HSE06 hybrid DFT gives the point defect Pb_Pt in Pt2 Si3 (P63/mmc, no. 194) (25% Pb substitution) a density of states within about 0.4 eV of the Fermi energy of 0.234 states/eV per atom.